Calculations on SnSbTe (space group P-3m1) with r2SCAN yield a bulk modulus B of 22 GPa.

With r2SCAN+rVV10, we obtain for SnAg2Te3 (space group Fddd) a bulk modulus B of 62 GPa.

Calculations on Ni7LuO8 (space group I4/mmm) with r2SCAN+U yield a bulk modulus B of 196 GPa.

With r2SCAN+U, we obtain for Ti2GeTc3O12 (space group I4_1md) a bulk modulus B of 243 GPa.